First-principles data

Cs₂KIrO₆ (space group Fm3̄m, cubic) was studied in MACE-MPA-0 (machine-learned potential), where its Voigt–Reuss–Hill shear modulus equals 13.29 GPa, its E_VRH equals 35.21 GPa, its elastic modulus C11 equals 60.15 GPa, its elastic modulus C12 equals 20.19 GPa, its elastic modulus C44 equals 10.06 GPa and its Voigt-Reuss-Hill Poisson ratio ν_VRH equals 0.325.
Ir₄AgCu (space group Amm2, orthorhombic) was studied in PET-OMat-S (machine-learned potential), where its Voigt–Reuss–Hill shear modulus equals 91.61 GPa, its E_VRH equals 243.1 GPa, its Voigt-Reuss-Hill Poisson ratio ν_VRH equals 0.327, its polycrystalline longitudinal elastic wave velocity v_l equals 4.474 km/s, its polycrystalline transverse sound velocity equals 2.270 km/s and its Debye temperature from elastic wave velocities equals 309.7 K.
TaCu₂ (space group Cmcm, orthorhombic) was studied in PET-OMat-S (machine-learned potential), where its Voigt–Reuss–Hill shear modulus equals 52.28 GPa, its E_VRH equals 141.6 GPa, its Voigt-Reuss-Hill Poisson ratio ν_VRH equals 0.354, its polycrystalline longitudinal elastic wave velocity v_l equals 4.372 km/s, its polycrystalline transverse sound velocity equals 2.077 km/s and its Debye temperature from elastic wave velocities equals 288.1 K.
VMoMnGe (space group F4̄3m, cubic) was studied in MACE-MPA-0 (machine-learned potential) (remark: not the ground state), where its Voigt–Reuss–Hill shear modulus equals 44.23 GPa, its E_VRH equals 121.2 GPa, its elastic modulus C11 equals 199.5 GPa, its elastic modulus C12 equals 132.5 GPa, its elastic modulus C44 equals 53.27 GPa and its Voigt-Reuss-Hill Poisson ratio ν_VRH equals 0.369.
Ba2AsTaO6 (space group Fm-3m) was studied in MACE-MPA-0 (machine-learned potential), where its Voigt–Reuss–Hill shear modulus equals 60.68 GPa, its E_VRH equals 159.1 GPa, its Voigt-Reuss-Hill Poisson ratio ν_VRH equals 0.311, its polycrystalline longitudinal elastic wave velocity v_l equals 5.594 km/s, its polycrystalline transverse sound velocity equals 2.929 km/s and its Debye temperature from elastic wave velocities equals 398.1 K.
Within MACE-MPA-0 (machine-learned potential), TlPrCdSe3 (space group Cmcm) is found to have a Voigt–Reuss–Hill shear modulus of 6.86 GPa, an E_VRH of 18.60 GPa, a Voigt-Reuss-Hill Poisson ratio ν_VRH of 0.355, a polycrystalline longitudinal elastic wave velocity v_l of 2.228 km/s, a polycrystalline transverse sound velocity of 1.056 km/s and a Debye temperature from elastic wave velocities of 112.3 K.
Within PET-OMAD-S+D3(BJ) (machine-learned potential), InGa₆P₃As₄ (space group R3m, rhombohedral) is found to have a Voigt–Reuss–Hill shear modulus of 37.45 GPa, an E_VRH of 96.12 GPa, an elastic modulus C11 of 132.1 GPa, an elastic modulus C12 of 49.26 GPa, an elastic modulus C13 of 39.76 GPa and an elastic modulus C33 of 143.1 GPa.
Cu₂ZnSnS₂Se₂ (space group C2, monoclinic) was studied in PET-OMAD-S (machine-learned potential), where its Voigt–Reuss–Hill shear modulus equals 25.83 GPa, its E_VRH equals 68.93 GPa, its Voigt-Reuss-Hill Poisson ratio ν_VRH equals 0.334, its polycrystalline longitudinal elastic wave velocity v_l equals 4.429 km/s, its polycrystalline transverse sound velocity equals 2.211 km/s and its Debye temperature from elastic wave velocities equals 267.9 K.
Within PET-OMAD-S (machine-learned potential), Al3In3P2N3Sb (space group Pmm2) is found to have a Voigt–Reuss–Hill shear modulus of 34.21 GPa, an E_VRH of 91.77 GPa, a Voigt-Reuss-Hill Poisson ratio ν_VRH of 0.341, a polycrystalline longitudinal elastic wave velocity v_l of 5.357 km/s, a polycrystalline transverse sound velocity of 2.630 km/s and a Debye temperature from elastic wave velocities of 334.2 K.
Within PET-OMat-S (machine-learned potential), CaAg₂GeS₃Se (space group P2₁, monoclinic) is found to have a Voigt–Reuss–Hill shear modulus of 13.60 GPa, an E_VRH of 35.86 GPa, a Voigt-Reuss-Hill Poisson ratio ν_VRH of 0.318, a polycrystalline longitudinal elastic wave velocity v_l of 3.466 km/s, a polycrystalline transverse sound velocity of 1.789 km/s and a Debye temperature from elastic wave velocities of 205.1 K.
Within PET-OMat-S (machine-learned potential), Y₂Pt₅Si₂ (space group P4/mmm, tetragonal) is found to have a Voigt–Reuss–Hill shear modulus of 52.57 GPa, an E_VRH of 141.7 GPa, an elastic modulus C11 of 203.5 GPa, an elastic modulus C12 of 102.3 GPa, an elastic modulus C13 of 141.4 GPa and an elastic modulus C33 of 240.2 GPa.
Within MACE-MPA-0 (machine-learned potential), Ag10Au2In3Bi (space group Pmmm) is found to have a Voigt–Reuss–Hill shear modulus of 15.72 GPa, an E_VRH of 43.96 GPa, a Voigt-Reuss-Hill Poisson ratio ν_VRH of 0.398, a polycrystalline longitudinal elastic wave velocity v_l of 2.946 km/s, a polycrystalline transverse sound velocity of 1.211 km/s and a Debye temperature from elastic wave velocities of 151.3 K.